First-principles data

Y₂V₄Fe₃C₃ (yttrium vanadium iron carbide) (C2/c); r²SCAN; states at the Fermi level: 0.57 per eV per atom
CaCu₂Sb₂ (calcium copper antimonide) (P4/nmm); r²SCAN; unscreened plasma energy of free electrons: 4.83 eV; least unscreened plasma energy over polarisations: 2.02 eV; lowest plasmon: 13.90 eV; sunlight absorbed by an opaque piece: 48 %; daylight through a 10 nm film: 26 %; width of hyperbolic range: 0.68 eV
NP₃Te₄Y₈ (R-3m); r²SCAN; plasma frequency: 2.94 eV; rms Fermi velocity: 4.96 ×10⁵ m/s; resistivity times mean free path: 29.8 ×10⁻¹⁶ Ω m²; lowest plasma frequency: 1.77 eV; highest plasma frequency: 3.38 eV; resistivity times mean free path along best axis: 22.9 ×10⁻¹⁶ Ω m²
Li₄CrRhO₆ (lithium chromium rhodium oxide) (P1); HSE06; calculated least direct gap: 1.86 eV
C₁₀H₃Br₂Cl₂IN₂ (P1); r2SCAN+rVV10; electrons per atom (filled shells, C 2p): 2.6; band centre from the valence band top (filled shells, C 2p): -5.33 eV; electrons per atom (filled shells, H 1s): 0.7; band centre from the valence band top (filled shells, H 1s): -6.06 eV; electrons per atom (filled shells, N 2p): 3.5; band centre from the valence band top (filled shells, N 2p): -3.69 eV
C13H11Cl2N2Sb (P21/m); r2SCAN+SOC; valence spin splitting: 0.00 meV; valence spin splitting coefficient α: 0.00 eV Å; conduction spin splitting: 0.00 meV; conduction spin splitting coefficient α: 0.00 eV Å
Cr₃Fe intermetallic (Cmmm); r²SCAN; states at the Fermi level per eV per atom of its element (Cr 3d): 0.16; states at the Fermi level per eV per atom of its element (Fe 3d): 0.44
RbBiSnBr₆ (rubidium bismuth tin bromide) (P312); r2SCAN shifted to the HSE06 gap+SOC; refractive index at 589 nm (across c): 2.25; refractive index at 589 nm (along c): 2.20